Mg2ScZrAu2Cu2 (P-4m2), on the lattice of Mg2ScZrAu2Ag2 | vdW-DF3-opt1 | density of electronic states g(E) within roughly 0.2 eV on either side of the Fermi level: 0.648 states/eV per atom
VNi2Zn (P4/mmm, No. 123), lattice parameters set to VRu2Zn values | HSE03 | density of electronic states g(E) within roughly 0.2 eV on either side of the Fermi level: 0.371 states/eV per atom | electron spin polarization in an energy window around E_F: 49.98 % | largest on-site spin moment: 1.751 μB
La3Sb2Te (P-3m1, No. 164) | r2SCAN meta-GGA | density of electronic states g(E) within roughly 0.2 eV on either side of the Fermi level: 0.368 states/eV per atom | unscreened plasma energy averaged over polarisation directions: 3.305 eV | in-plane Drude plasma frequency: 3.383 eV | Drude ħω_p (c-axis component): 3.143 eV | direction-averaged ρλ: 28.75 10⁻¹⁶ Ω m² | product of resistivity and electron mean free path in the ab plane: 27.61 10⁻¹⁶ Ω m²
TiRh2In (Fm-3m) | r2SCAN+SOC | density of electronic states g(E) within roughly 0.2 eV on either side of the Fermi level: 0.852 states/eV per atom | mean carrier speed at the Fermi energy: 2.658 10⁵ m/s
Zr2GeN (P6_3/mmc, No. 194) | HSE06 hybrid DFT | density of electronic states g(E) within roughly 0.2 eV on either side of the Fermi level: 0.331 states/eV per atom | Hill-averaged shear modulus G_H: 84.97 GPa | VRH Young's modulus: 218.6 GPa | elastic constant C11: 245.4 GPa | elastic constant C12: 121.3 GPa | elastic constant C13: 130.0 GPa
LaNiPdAs2 (I-4m2, No. 119), +1.5% (110) biaxial strain, out-of-plane dimension fixed | r2SCAN meta-GGA | density of electronic states g(E) within roughly 0.2 eV on either side of the Fermi level: 0.402 states/eV per atom | strain energy E_s: 6.027 meV atom⁻¹ | average in-plane stress (tensile positive): 3.288 GPa
AgSb (P2_1/m, No. 11) | DFT (PBEsol) | density of electronic states g(E) within roughly 0.2 eV on either side of the Fermi level: 0.383 states/eV per atom | mean carrier speed at the Fermi energy: 9.765 10⁵ m/s | unscreened plasma energy averaged over polarisation directions: 7.616 eV | direction-averaged ρλ: 9.516 10⁻¹⁶ Ω m²
SrIr2O6 (P-31m) | MS-B86bl | density of electronic states g(E) within roughly 0.2 eV on either side of the Fermi level: 0.570 states/eV per atom | electron spin polarization in an energy window around E_F: 39.17 % | largest on-site spin moment: 0.545 μB
FePtP (P4/nmm, No. 129) | r2SCAN meta-GGA | density of electronic states g(E) within roughly 0.2 eV on either side of the Fermi level: 0.697 states/eV per atom
NaCl-type lanthanum monoxide, biaxially strained by -3% in the (001) plane | DFT (PBEsol) | density of electronic states g(E) within roughly 0.2 eV on either side of the Fermi level: 0.470 states/eV per atom | mean carrier speed at the Fermi energy: 7.351 10⁵ m/s | unscreened plasma energy averaged over polarisation directions: 6.968 eV | in-plane Drude plasma frequency: 7.038 eV | Drude ħω_p (c-axis component): 6.824 eV | direction-averaged ρλ: 8.340 10⁻¹⁶ Ω m²
β-elemental tin, uniaxial strain ε = -2.4% along [100] | r2SCAN meta-GGA | density of electronic states g(E) within roughly 0.2 eV on either side of the Fermi level: 0.437 states/eV per atom | mean carrier speed at the Fermi energy: 13.33 10⁵ m/s | unscreened plasma energy averaged over polarisation directions: 9.080 eV | direction-averaged ρλ: 8.684 10⁻¹⁶ Ω m² | σ_uniaxial (tensile > 0): -0.741 GPa
LaIrGeN (P4/nmm, No. 129) | DFT-LDA | density of electronic states g(E) within roughly 0.2 eV on either side of the Fermi level: 0.362 states/eV per atom
CrB-type nickel monoboride | TM | density of electronic states g(E) within roughly 0.2 eV on either side of the Fermi level: 0.280 states/eV per atom | mean carrier speed at the Fermi energy: 4.656 10⁵ m/s
W2RuNi (P4/mmm, No. 123) | BEEF-vdW | density of electronic states g(E) within roughly 0.2 eV on either side of the Fermi level: 0.590 states/eV per atom | mean carrier speed at the Fermi energy: 4.886 10⁵ m/s
Y2HfNiCu2Al3 (Amm2) | r2SCAN meta-GGA | density of electronic states g(E) within roughly 0.2 eV on either side of the Fermi level: 0.689 states/eV per atom
FeGaPb (F-43m) | r2SCAN-L (remark: not the ground state) | density of electronic states g(E) within roughly 0.2 eV on either side of the Fermi level: 0.597 states/eV per atom | mean carrier speed at the Fermi energy: 6.215 10⁵ m/s | electron spin polarization in an energy window around E_F: -32.04 % | largest on-site spin moment: 2.217 μB
Hf3Fe2Ni (P4/mmm), +2% uniaxial strain along [100] | WC | density of electronic states g(E) within roughly 0.2 eV on either side of the Fermi level: 0.850 states/eV per atom | strain energy E_s: 4.262 meV atom⁻¹ | σ_uniaxial (tensile > 0): 4.138 GPa
PbGe4 (R3m, No. 160) | DFT (PBEsol) | density of electronic states g(E) within roughly 0.2 eV on either side of the Fermi level: 0.116 states/eV per atom | Hill-averaged shear modulus G_H: 28.77 GPa | VRH Young's modulus: 73.22 GPa | elastic constant C11: 94.36 GPa | elastic constant C12: 33.11 GPa | elastic constant C13: 31.31 GPa
BaCaAgAu2 (I-4m2, No. 119) | HSE06 hybrid DFT | density of electronic states g(E) within roughly 0.2 eV on either side of the Fermi level: 0.371 states/eV per atom
In4HgSeTe2 (P2/m, No. 10), pressurized to 4 GPa | optPBE-vdW | density of electronic states g(E) within roughly 0.2 eV on either side of the Fermi level: 0.380 states/eV per atom
Ca5Mg (P-6m2, No. 187) | rev-vdW-DF2 | density of electronic states g(E) within roughly 0.2 eV on either side of the Fermi level: 1.149 states/eV per atom
hafnium diantimonide (I4/mmm, No. 139) | LAK | density of electronic states g(E) within roughly 0.2 eV on either side of the Fermi level: 0.404 states/eV per atom | mean carrier speed at the Fermi energy: 8.693 10⁵ m/s
FePt2Ni (P4/mmm, No. 123), uniaxial strain ε = -1.5% along [001] | HSE06 hybrid DFT | density of electronic states g(E) within roughly 0.2 eV on either side of the Fermi level: 0.252 states/eV per atom | electron spin polarization in an energy window around E_F: -40.85 % | largest on-site spin moment: 3.751 μB | strain energy E_s: 2.059 meV atom⁻¹ | σ_uniaxial (tensile > 0): -3.130 GPa
InBSb2 (P-4m2, No. 115), uniaxial strain ε = -1.6% along [001] | HSE06 hybrid DFT | density of electronic states g(E) within roughly 0.2 eV on either side of the Fermi level: 0.025 states/eV per atom